PET-MAD-S 1.6 (machine-learned potential) gives orthorhombic TiNiSi in Pnma (+3% biaxial strain in the (100) plane) an energy relative to the unstrained structure of 20.83 meV atom⁻¹ and a mean biaxial stress (tension positive) of 8.214 GPa.